H-covered GaP(001)-2×2, neutral Cd atom on Ga's site, one H on each dimer, 1.18 nm² cell
functional: r²SCAN+rVV10
average cadmium–host bond length (cadmium in the second atomic layer): 2.58 Å
average Cd bond length to host neighbours, 4th atomic layer: 2.54 Å
average Cd–host bond length for Cd in the sixth atomic layer: 2.50 Å
mean length of the Cd atom's bonds to the host (in the eighth atomic layer): 2.50 Å
mean length of the Cd atom's bonds to the host (in the tenth atomic layer): 2.49 Å